Compound & Symmetry & System & Theory & Remark & Result \\
\hline
Mo & Im-3m, #229 & under a constant hydrostatic pressure of 4 GPa, in tension along [100], other stresses relaxed, stress and strain counted from the hydrostatic state & DFT-r2SCAN & - & true stress at 1% tensile strain 4.10 GPa; true stress at 2.5% tensile strain 9.96 GPa; true stress at 5% tensile strain 18.6 GPa; true stress at 7.5% tensile strain 25.5 GPa; true stress at 10% tensile strain 30.5 GPa; true stress at 12.5% tensile strain 32.6 GPa \\
Si & Fd-3m, #227 & ordered alloy with germanium at a site fraction x = 1/8 on the silicon sublattice, neutral Si7Ge cell of symmetry P-43m, in tension along [111], other stresses relaxed & DFT-PBEsol & - & true stress at 15% tensile strain 18.8 GPa; true stress at 17.5% tensile strain 19.4 GPa; true stress at 18.7% tensile strain 19.5 GPa; true stress at 20% tensile strain 19.4 GPa; true stress at 22.5% tensile strain 18.9 GPa \\
AlN & P63mc & ordered alloy with B on 1 of 6 Al sites, wurtzite structure, neutral Al5BN6 cell of symmetry P31m, in tension along [0001], other stresses relaxed & DFT-r2SCAN & - & true stress at 8.8% tensile strain 28.1 GPa \\
GaAs & F-43m & ordered alloy with Si on 1 of 8 Ga sites, neutral Ga7SiAs8 cell of symmetry F-43m, in tension along [111], other stresses relaxed & RPBE & - & true stress at 15% tensile strain 8.74 GPa; true stress at 17.5% tensile strain 8.48 GPa \\
C & Fd-3m & in uniaxial strain normal to (110), lateral lattice held & RPBE & - & true stress at 1.2% tensile strain 12.9 GPa; true stress at 3% tensile strain 30.3 GPa; true stress at 6% tensile strain 54.6 GPa; true stress at 9% tensile strain 73.6 GPa; true stress at 12% tensile strain 87.9 GPa; true stress at 15% tensile strain 98.0 GPa \\
MoSi2 & I4/mmm & C11b structure, in uniaxial strain normal to (110), lateral lattice held & DFT-PBEsol & past the first instability in r2SCAN & true stress at 30% tensile strain 39.1 GPa \\